Simulation summary

r2SCAN meta-GGA predicts that Pb substituting for Sb in SbSnPS6 (space group R3) (1 in 4) has a substitution energy of -0.38 eV. DFT (PBEsol) gives a neutral Ta antisite on the Nb site (Ta_Nb) in TiTa4NbC6 (space group P3m1) (48-atom cell) a density of states within about 0.4 eV of the Fermi level of 0.319 states/eV per atom.